Simulation summary

Cu2Bi2ZrO4Se2 (#139) by HSE06+D3(BJ) (remark: doubtful: it includes the strain energy of another functional's geometry) -> ΔHf -1.52 eV/atom
RuCo4 (#87) by DFT-r2SCAN (remark: doubtful: it includes the strain energy of another functional's geometry) -> ΔHf 0.15 eV/atom
Cd4S3Se (Pmc21) by DFT-r2SCAN -> ΔHf -0.78 eV/atom
In2Sn7 (#162) by vdW-DF2 -> ΔHf 0.13 eV/atom
SiO2 (#180) by optB86b-vdW (remark: doubtful: it includes the strain energy of another functional's geometry) -> ΔHf -2.92 eV/atom; vs lab value: SiO2 (alpha, P3121): formation enthalpy -910.94 kJ/mol (298 K)
Ni2Ga2S5 (#194) by PET-OMat-S (machine-learned potential) (remark: doubtful: it includes the strain energy of another functional's geometry) -> ΔHf -0.47 eV/atom
Pb3SnCd2Se6 (#164) by DFT-r2SCAN -> ΔHf -0.61 eV/atom
CaSbAsO6 (#149) by DFT-r2SCAN -> ΔHf -2.04 eV/atom
VPt2SSe5 (#156) by DFT (LDA) (remark: doubtful: it includes the strain energy of another functional's geometry) -> ΔHf -0.48 eV/atom
OsPt4Ni3 (#139) by BEEF-vdW (remark: doubtful) -> ΔHf 0.02 eV/atom
BaLa2O4 (#63) by DFT-r2SCAN -> ΔHf -3.46 eV/atom
RuNi3Cu4 (Cmm2) by BEEF-vdW (remark: doubtful) -> ΔHf 0.12 eV/atom